indium zinc oxide (amorphous, 5 In per 1 Zn), O atom (neighbours In at 2.08 Å (which has 4 O), In at 2.22 Å (6 O), In at 2.35 Å (6 O), In at 2.35 Å (6 O); 3.2 Å from the defect) at an O vacancy holding one H (charge 0; as H on metal; the missing O was bonded to 3 In; nearest metals In at 2.1 Å, In at 2.1 Å, In at 2.2 Å, In at 3.1 Å and Zn at 3.5 Å)
functional: LAK on r²SCAN geometries
remark: a learned potential made the glass; the structure isn't a minimum in HSE06; it may ionize in a larger cell; this form is never the stable one in HSE06
s-orbital spin population in the atom's PAW sphere: 0.005 electrons
atomic p spin population (PAW sphere): 0.063 electrons

a-InGaZnO₄, O atom (neighbours Ga at 1.84 Å (which has 4 O), In at 2.23 Å (4 O), Zn at 2.35 Å (5 O), In at 2.40 Å (6 O); 5.22 Å from the defect) at an O vacancy holding one H (charge 0; as H on metal; the missing O was bonded to 3 In; nearest metals In at 2.0 Å, In at 2.2 Å, In at 2.3 Å, Zn at 3.1 Å and In at 3.1 Å)
functional: LAK on r²SCAN geometries
remark: a learned potential made the glass; the structure isn't a minimum in HSE06; it may ionize in a larger cell; this form is never the stable one in HSE06
s-orbital spin population in the atom's PAW sphere: 0.004 electrons
atomic p spin population (PAW sphere): 0.041 electrons

gallium zinc oxide (amorphous, 1 Ga per 2 Zn), O atom (neighbours Ga at 1.93 Å (which has 3 O), Zn at 2.02 Å (4 O), Zn at 2.02 Å (4 O), Zn at 2.04 Å (4 O); 2.87 Å from the defect) at an O vacancy holding one H (charge 0; as H on metal; the missing O was bonded to 2 Ga and 1 Zn; nearest metals Zn at 1.7 Å, Ga at 2.1 Å, Ga at 2.1 Å, Ga at 3.4 Å and Zn at 3.4 Å)
functional: LAK on r²SCAN geometries
remark: a learned potential made the glass; it may ionize in a larger cell; this form is never the stable one in HSE06
s-orbital spin population in the atom's PAW sphere: 0.009 electrons
atomic p spin population (PAW sphere): 0.059 electrons

non-crystalline In–Ga–Zn oxide with [In]:[Ga]:[Zn] = 2:1:1, O atom (neighbours Zn at 1.94 Å (which has 4 O), In at 2.05 Å (4 O), In at 2.12 Å (5 O); 2.82 Å from the defect) at an O vacancy with one H 3.2 Å away (charge 0; as H on metal; the missing O was bonded to 2 Ga and 1 Zn; the metals nearest to the vacant site are Ga at 1.8 Å, In at 1.9 Å, Zn at 1.9 Å, Ga at 3.2 Å and Ga at 3.3 Å)
functional: HSE06 on r²SCAN geometries
remark: a learned potential made the glass; this form is never the stable one in HSE06
s-orbital spin population in the atom's PAW sphere: 0.008 electrons
atomic p spin population (PAW sphere): 0.086 electrons

gallium zinc oxide (amorphous, 2 Ga per 1 Zn), O atom (neighbours Ga at 1.80 Å (which has 4 O), Ga at 1.94 Å (5 O), Ga at 1.97 Å (3 O); 2.9 Å from the defect) at an O vacancy with one H 3.0 Å away (charge 0; as H on metal; the missing O was bonded to 2 Ga and 2 Zn; the metals nearest to the vacant site are Ga at 1.9 Å, Zn at 2.1 Å, Ga at 2.1 Å, Zn at 3.2 Å and Ga at 3.2 Å)
functional: r2SCAN meta-GGA
remark: a learned potential made the glass; this form is never the stable one in HSE06
s-orbital spin population in the atom's PAW sphere: 0.004 electrons
atomic p spin population (PAW sphere): 0.047 electrons

gallium zinc oxide (amorphous, 5 Ga per 1 Zn), Zn atom (neighbours O at 1.93, 1.99, 2.00, 2.18 and 2.33 Å; nearest metal Ga at 2.97 Å; 5.13 Å from the defect) at an O vacancy (charge +1; the missing O was bonded to 3 Ga; nearest metals Ga at 1.9 Å, Ga at 2.1 Å, Ga at 2.9 Å, Ga at 3.0 Å and Zn at 3.5 Å)
functional: LAK on r²SCAN geometries
remark: a learned potential made the glass; this form is never the stable one in HSE06
s-orbital spin population in the atom's PAW sphere: 0.003 electrons
atomic p spin population (PAW sphere): 0.002 electrons
d-orbital spin population in the atom's PAW sphere: 0.002 electrons

non-crystalline In–Ga–Zn oxide with [In]:[Ga]:[Zn] = 10:1:1, H atom (neighbours Ga at 1.64 Å (which has 4 O), In at 2.16 Å (5 O); nearest O at 2.61 and 2.66 Å) at an O vacancy holding one H (charge 0; as H on metal; the missing O was bonded to 3 In and 1 Ga; nearest metals Ga at 1.8 Å, In at 2.3 Å, In at 2.5 Å, In at 2.8 Å and In at 3.5 Å)
functional: r2SCAN meta-GGA
remark: a learned potential made the glass; it may ionize in a larger cell; this form is never the stable one in HSE06
s-orbital spin population in the atom's PAW sphere: 0.006 electrons

amorphous In-Zn oxide (In:Zn = 1:1), O atom (neighbours Zn at 2.00 Å (which has 4 O), In at 2.05 Å (3 O), In at 2.18 Å (6 O), In at 2.26 Å (6 O); 3.74 Å from the defect) at an O vacancy holding one H (charge 0; as H on metal; the missing O was bonded to 2 In and 1 Zn; nearest metals Zn at 1.9 Å, In at 2.1 Å, In at 2.9 Å, In at 3.2 Å and In at 3.4 Å)
functional: HSE06 on r²SCAN geometries
remark: a learned potential made the glass; it may ionize in a larger cell; this form is never the stable one in HSE06
s-orbital spin population in the atom's PAW sphere: 0.005 electrons
atomic p spin population (PAW sphere): 0.042 electrons

non-crystalline In–Ga–Zn oxide with [In]:[Ga]:[Zn] = 2:1:3, Zn atom (neighbours O at 1.89, 1.93, 2.10 and 2.12 Å; nearest metal Zn at 2.89 Å; 2.23 Å from the defect) at an O vacancy holding one H (charge 0; as H on metal; the missing O was bonded to 1 In and 2 Zn; nearest metals Zn at 1.9 Å, In at 2.2 Å, Zn at 2.2 Å, In at 2.8 Å and Zn at 3.1 Å)
functional: HSE06 on r²SCAN geometries
remark: a learned potential made the glass; it may ionize in a larger cell; this form is never the stable one in HSE06
s-orbital spin population in the atom's PAW sphere: 0.006 electrons
atomic p spin population (PAW sphere): 0.018 electrons
d-orbital spin population in the atom's PAW sphere: 0.017 electrons

amorphous Ga2O3, Ga atom (neighbours O at 1.83, 1.85, 1.90, 1.99 and 2.08 Å; nearest metal Ga at 2.69 Å; 4.86 Å from the defect) at an O vacancy holding one H (charge 0; as H on metal; the missing O was bonded to 3 Ga; nearest metals Ga at 1.9 Å, Ga at 2.1 Å, Ga at 2.1 Å, Ga at 3.1 Å and Ga at 3.6 Å)
functional: LAK on r²SCAN geometries
remark: a learned potential made the glass; this form is never the stable one in HSE06
s-orbital spin population in the atom's PAW sphere: 0.006 electrons
atomic p spin population (PAW sphere): 0.005 electrons
d-orbital spin population in the atom's PAW sphere: 0.001 electrons

gallium zinc oxide (amorphous, 1 Ga per 1 Zn), O atom (neighbours Ga at 1.90 Å (which has 4 O), Zn at 1.99 Å (4 O), Zn at 2.00 Å (4 O), Zn at 2.04 Å (3 O); 3.24 Å from the defect) at an O vacancy with one H 2.5 Å away (charge 0; as H on metal; the missing O was bonded to 1 Ga and 2 Zn; the metals nearest to the vacant site are Ga at 1.6 Å, Zn at 1.7 Å, Zn at 2.3 Å, Ga at 3.2 Å and Ga at 3.4 Å)
functional: LAK on r²SCAN geometries
remark: a learned potential made the glass; this form is never the stable one in HSE06
s-orbital spin population in the atom's PAW sphere: 0.003 electrons
atomic p spin population (PAW sphere): 0.043 electrons

non-crystalline In–Ga–Zn oxide with [In]:[Ga]:[Zn] = 2:3:1, O atom (neighbours Zn at 1.85 Å (which has 3 O), In at 2.06 Å (4 O), In at 2.10 Å (6 O); 3.24 Å from the defect) at an O vacancy with one H 6.0 Å away (charge 0; as H on metal; the missing O was bonded to 1 In and 2 Ga; the metals nearest to the vacant site are In at 2.0 Å, Zn at 2.2 Å, Ga at 2.5 Å, Ga at 3.0 Å and In at 3.1 Å)
functional: LAK on r²SCAN geometries
remark: a learned potential made the glass; this form is never the stable one in HSE06
s-orbital spin population in the atom's PAW sphere: 0.007 electrons
atomic p spin population (PAW sphere): 0.053 electrons